First-principles data

compound & space group & case & observed & theory & remark & result \\
\hline
shorted metal-ferroelectric-metal structure of Pca2_1 Hf$_{0.5}$Zr$_{0.5}$O$_2$(111) with Ru(0001) as top and bottom electrodes & - & 6 cation planes thick, ordered alloy, hcp Ru strained to fit the film, abrupt single-domain model, polarization counted from cubic fluorite, with 1/4 O removed for each outermost cation at its top interface & - & PBEsol on r²SCAN+rVV10 geometries & not checked against measurements; such voltages were far off in lab checks, mostly with the wrong sign & V$_{built}$-in (top-electrode minus bottom-electrode electron barrier, zero electric displacement) -0.13 V \\
clean c-TaN(100) with a distorted structure & - & Cl atom (bonded to Ta of the surface; one of 4 alike) of reacted SiCl4 (split into Si (on N) and 4 × Cl (on Ta)), adsorbate coverage of 0.65 per nm² & - & RPBE ΔSCF on r²SCAN+rVV10 geometries & not checked against measurements; the thin slab distorts; the surface is metastable, as it has a lower form; the slab is probably too thin, so it may be 0.4 eV off; other products may be lower & Cl 2p3/2 XPS chemical shift referenced to Cl bonded to Si in the free SiCl$_4$ molecule after addition of the adsorbate-free surface's work function -4.55 eV \\
gas-phase dissociation SiMe(SiH3)⁻ → Si(SiH3) + CH3⁻ & - & - & - & ωB97M-V//ωB97X-D3(BJ) & not checked against measurements & ΔE$_{diss}$(0 K) 4.27 eV \\
detachment of the CCHCHCHCH ring from Ir(cyclo[CCHCHCHCH])(CH$_2$CHCHCH$_2$)* on Ir(211), with the ring and Ir(CH$_2$CHCHCH$_2$) both remaining adsorbed & - & - & - & rev-vdW-DF2 & this method missed its lab check & E$_{TS}$ − E$_{IS}$, with the adsorbed reactant as initial state 1.44 eV \\
hydroxylated m-HfO$_2$(-111) with 2.3 terminal and 2.3 bridging OH groups per nm² & - & band of the Hf-Cl stretch of Cl bonded to Hf (one mode per cell) at the reacting site after the step (O)2HfCl2* + H2O → (O)2HfCl(OH)* + HCl (earlier: HfCl4 binds at O-H and loses Cl as HCl, then the grafted group loses Cl as HCl to another O-H), cell area 1.3 nm² & - & rev-vdW-DF2 & the product may have lower forms & average length of the bonds undergoing the stretching vibration 2.367 Å \\
gas-phase dissociation NHtBu⁻ → NtBu⁻ + H & - & parent molecule: tert-butylaminyl radical & - & ωB97M-V//ωB97X-D3(BJ) & not checked against measurements & ΔE$_{diss}$(0 K) 4.10 eV \\
InGaZnO$_4$ (amorphous) & - & O atom (neighbours Ga at 1.86 Å (which has 4 O), Zn at 1.97 Å (3 O), In at 2.06 Å (5 O); 2.23 Å from the defect) at an O vacancy (charge 0; the missing O was bonded to 2 Ga and 1 Zn; nearest metals In at 2.1 Å, Zn at 2.1 Å, Ga at 2.2 Å, Ga at 2.9 Å and In at 3.2 Å) & - & r²SCAN with half a core hole & such values missed their lab check; a learned potential made the glass & O K-edge XANES onset shift (same atom, with defect minus without) 0.19 eV; centre-of-gravity shift of the O K-edge absorption spectrum with respect to the same atom in the defect-free cell -0.25 eV \\
Mo & Im-3m & constant hydrostatic P = −2 GPa, tension ∥ [100], other σ$_{ij}$ relaxed, σ and ε referenced to the state under P alone & - & r2SCAN & - & strain enthalpy at 15% tensile strain 297.6 meV per atom \\
β-Ga2O3 & C2/m & interstitial O next to interstitial O, charge -1, spin 1/2, about Ci symmetry, nucleus: Ga with 5 O at 1.84 to 1.98 Å, 1.97 Å from the atom with the most spin, mean of 2 alike & - & r²SCAN on HSE06 geometries & this charge is never the stable one; the sign means little, as η is near 1 & C$_Q$(⁶⁹Ga) 22.1 MHz \\
gas-phase reaction Mo(O)H4 → Mo(O)H3 + H & - & - & - & a collision-limit estimate on PBE0-D3(BJ) & not checked against measurements; a structure keeps a stray imaginary mode & log10 of the upper-bound first-order rate constant (s⁻¹) in the high-pressure limit at 200 °C -10.4; log10 of the upper-bound first-order rate constant (s⁻¹) in the high-pressure limit at 300 °C -5.5; log10 of the upper-bound first-order rate constant (s⁻¹) in the high-pressure limit at 400 °C -2.1 \\
CuAl$_2$ & I4/mcm & $\mathrm{Ag_{Cu}}$ center & - & PBEsol on r²SCAN geometries & not checked against measurements & E$_{sol}$(Ag), μ_Ag = E$_{bulk}$(Ag), μ_Cu = E$_{bulk}$(Cu) 0.73 eV \\
hydrolysis of the Si–N bond in the silicon nitride cluster model Si(NH$_2$)$_2$F-NHSiH$_3$ by water in aqueous solution & - & 1 further explicit water, in pure water, associative path & - & PBE0-D3(BJ)/SMD//B3LYP-D4 & this method missed its lab check & ΔG of the product complex vs. separated reactants (25 °C) -51.7 kJ/mol \\
freestanding ZrO$_2$ membrane with (011) faces and 3 cation layers, derived from the monoclinic P21/c polymorph & - & unpassivated & - & one-shot HSE06 on r²SCAN+rVV10 orbitals and geometries & not checked against measurements; the k-mesh can miss a band edge & electron affinity (E$_{vac}$ − bulk E$_C$), higher-E$_{vac}$ face 2.50 eV; electron affinity measured from the bulk E$_C$ to the lower of the two surface vacuum levels 1.86 eV \\
W & Im-3m & - & - & HSE06 & not checked against measurements & S$_F$, summed over both spins 30.7 Å⁻²; average Fermi velocity 11.5 ×10⁵ m/s; density of states at the Fermi level 0.297 states/(eV atom) \\
hexagonal close-packed Ti & - & $\mathrm{Ir_{Ti}}$ center & - & PBEsol & this method missed its lab check & hydrostatic strain-induced shift in formation energy at ΔV/V = -1.5% -53 meV; hydrostatic strain-induced shift in formation energy at ΔV/V = +1.5% 51 meV; formation energy relative to the unstrained crystal at -2% biaxial strain in the (001) plane -83 meV; formation energy relative to the unstrained crystal at +2% biaxial strain in the (001) plane 26 meV; change in defect formation energy at -1% strain under uniaxial stress along [100], most favorable orientation -56 meV; change in defect formation energy at +1% strain under uniaxial stress along [100], most favorable orientation -71 meV \\
an extra N atom in amorphous Ru50Ta50 & - & in one cell, at the highest saddle of the easiest endless path, with nearby atoms Ta 2.01, Ru 2.02, Ta 2.03, Ta 2.31 Å away, without zero-point energy & - & PBEsol on rescaled r²SCAN geometries & not checked against measurements; for H in metallic glasses such barriers are mostly above the measured ones; a learned potential made the glass & energy barrier to permeation per permeating atom measured from gas-phase N$_2$ -0.30 eV; activation energy for diffusion Q$_d$ 1.87 eV \\
reaction Al(CH3CH(CH2)CH3)2* → Al(CH3CH(CH2)CH3)* + CH3CH(CH2)CH3* on Al-terminated RuAl(100) & - & - & - & RPBE//rev-vdW-DF2 & this method puts whole depositions too far uphill & reaction energy with each species adsorbed separately 0.12 eV \\
a-SiO$_2$ with a surface OH coverage of 4.1 per nm² & - & reaction O-H* + TiCl4 → O-TiCl3* + HCl at a full inhibitor layer of acetic acid (bound by AcOH + OH* → C2H3O2* + H2O; 3.4 per nm²), less one molecule per cell,, at a gas pressure of 10 Pa, in a 1.45 nm² simulation cell & - & transition-state theory on HSE06-D3(BJ)//r²SCAN+rVV10 & not checked against measurements; one patch of a glass that a learned potential made; the slab has a lower form; with estimated vibrations & log10(net TOF / s⁻¹) at 150 °C, without competing reactions 0.0; log10(net TOF / s⁻¹) at 250 °C, without competing reactions 0.0; log10(net TOF / s⁻¹) at 350 °C, without competing reactions 0.1 \\
Ca$_2$Pd$_3$Ge & R-3m & geometry optimized at the r²SCAN level & - & r²SCAN with spin–orbit coupling & - & ρλ along the a axis at constant λ 27.5 ×10⁻¹⁶ Ω m²; (ρ₀λ)_c, constant mean free path 13.9 ×10⁻¹⁶ Ω m²; ρ$_{0λ}$ from the directionally averaged conductivity in the constant-mean-free-path approximation 20.7 ×10⁻¹⁶ Ω m² \\
SnS$_2$/Ga$_2$Se$_3$ heterobilayer with polar α-In$_2$Se$_3$-type Ga$_2$Se$_3$ & - & (1×1)/(1×1) cell, lattice mismatch taken up by the polar layer, its dipole and fourfold-coordinated side facing SnS$_2$ & - & rev-vdW-DF2 with spin-orbit coupling & not checked against measurements; rough, as the gap is nearly or fully closed & conduction band discontinuity, E$_c$(SnS$_2$) − E$_c$(polar layer) -0.959 eV; conduction band edge E$_c$ of SnS$_2$ with respect to the vacuum level beneath the polar layer -5.885 eV \\
gas-phase silylation reaction IrCl(CO)$_3$ + SiH$_4$ → Ir(SiH$_3$)(CO)$_3$ + HCl & - & - & - & PBE0-D3(BJ)//ωB97X-D3(BJ) & not checked against measurements & molar reaction enthalpy Δ$_r$H at T = 298 K 24.6 kJ/mol \\
gas-phase proton-transfer reaction NbF$_5$ + CH$_3$OH → Nb(CH$_3$O)F$_4$ + HF & - & - & - & transition-state theory with Eckart tunneling on ωB97M-V//ωB97X-D3(BJ) & this method missed its lab check on rates & log10 rate constant (cm3 molecule-1 s-1, 100 °C, high-P limit) -13.9; log10 rate constant (cm3 molecule-1 s-1, 200 °C, high-P limit) -13.9; log10 rate constant (cm3 molecule-1 s-1, 300 °C, high-P limit) -13.9; log10 rate constant (cm3 molecule-1 s-1, 400 °C, high-P limit) -13.8 \\
HF + GeF(OH)$_2$(OSiH$_3$) reaction yielding SiH$_3$(OH) + GeF$_2$(OH)$_2$ in water & - & un-ionized molecules at 1 M in pure water, without explicit solvation & - & ωB97M-V/SMD//B3LYP-D4 & checked against only a few measurements; the continuum hydrates HF too weakly & Δ$_r$G(25 °C) -17.1 kJ/mol; electronic reaction energy ΔE -13.1 kJ/mol \\
clean Ru(0001) & - & reaction CH3O3S* → CH3* + O3S* at a full inhibitor layer of methanesulfonic acid (bound by MeSO3H → CH3SO3* + ½ H2; 5.7 per nm²), 1.57 nm² supercell & - & transition-state theory on rev-vdW-DF2//r²SCAN+rVV10 & r2SCAN+rVV10 missed its lab check on layers' densities and losses; a product that is written as adsorbed lies loose; faster ways of decomposing weren't searched; the product can fall back, so it assumes a further step that takes 1 s; the products may lie far above their lowest places & log10(net TOF / s⁻¹) at 150 °C, without competing reactions -12.5; log10(net TOF / s⁻¹) at 250 °C, without competing reactions -10.1; log10(net TOF / s⁻¹) at 350 °C, without competing reactions -8.5; log10(net TOF / s⁻¹) at 450 °C, without competing reactions -7.3 \\
H-free a-SiO_xC_y with 9 at.% C (cell composition Si$_{42}$C$_{10}$O$_{64}$) & - & one HF molecule, at the bottleneck of one simulation cell, within a ring of 9 Si and 9 O, centered 2.42 Å from the nearest atom of the unperturbed glass, shortest contact H···O 1.57 Å & - & r²SCAN+rVV10 & not checked against measurements; the glass is a bond-switching model; for the intact gas, which may also react with the glass & E$_{TS}$ − E$_{gas}$ for permeation (TS: highest point of the easiest path through the glass, gas: free-gas reference state) -0.22 eV; migration energy E$_m$ (deepest site to the peak of the lowest-barrier path across the glass) 0.38 eV; zero-point energy correction to the permeation barrier 0.07 eV \\
(Al, Ta) co-doped rutile TiO$_2$ with 4 Al and 4 Ta on Ti sites in 8 formula units & - & most stable of the configurations tested, unstressed P-421m structure & - & r²SCAN+rVV10 & not checked against measurements & relative contribution of O orbitals to the VB edge 0.99; Ta-projected weight of the conduction band edge 0.83; O-projected weight of the conduction band edge 0.10; Al-projected weight of the conduction band edge 0.07 \\
HNMe2 adsorbed on Si(100)-(2×1), with one OH and one H on each dimer, and every OH on the same side of the row & - & molecularly adsorbed at 0.85 per nm² & - & CCSD(T)-corrected RPA+rSE//r²SCAN+rVV10 & not checked against measurements & adsorption energy, defined as E(adsorbate/surface) − E(surface) − E(free adsorbate) -0.78 eV \\
Ta_4 on single-layer WSe$_2$ & - & lowest-energy geometry found, no chemical reaction with the support & - & r²SCAN+rVV10 & this method missed its lab check; rests on an intact structure that is metastable against reacting with the surface & binding energy per atom relative to isolated adatoms (positive = bound) 2.76 eV; energy cost of splitting off one atom as an isolated adatom 4.27 eV; fragmentation energy into adsorbed clusters of 2 and 2 atoms 6.01 eV \\
the reaction CHNH* → HCN* + H* on Si-terminated IrSi(011) (axes b < a < c) & - & - & - & rev-vdW-DF2 & not checked against measurements & reaction energy with each species adsorbed separately 0.70 eV \\
bond-breaking step that turns adsorbed HCN into adsorbed CN plus hydrogen adatom on Al/Ir-terminated IrAl(110) & - & - & - & rev-vdW-DF2 & this method missed its lab check & E$_{TS}$ − E$_{IS}$, with the adsorbed reactant as initial state 0.90 eV; transition-state energy relative to the gas-phase reactant -0.35 eV \\
wurtzite GaN & P63mc & Mn on Ga's site & GaN (P63mc): defect level above the valence band 1.8 eV (for Mn, acceptor ionization energy), defect level below the conduction band 1.9 eV (film, for Mn, acceptor, optical absorption threshold) & DD-RSH-CAM & less sure for a partly filled d or f shell; this method missed its lab check & trap level E$_t$ − E$_v$ (0/+1) 0.76 eV; trap depth E$_c$ − E$_t$ (0/+1) 2.87 eV; trap level E$_t$ − E$_v$ (-1/0) 1.59 eV; trap depth E$_c$ − E$_t$ (-1/0) 2.05 eV \\
amorphous Al$_2$O$_3$ surface at a coverage of 7.2 OH per nm² & - & Si atom (bonded to O and 3 C) of intact adsorbed SiMe3(OEt), adsorbate coverage of 0.90 per nm² & - & HSE06 ΔSCF on r²SCAN+rVV10 geometries & not checked against measurements; one small patch, and a learned potential made the glass; the surface is metastable, as it has a lower form & core-level Si 2p3/2 binding-energy shift (relative to Si bonded to O and 3 C in gaseous SiMe3(OEt)) 0.54 eV \\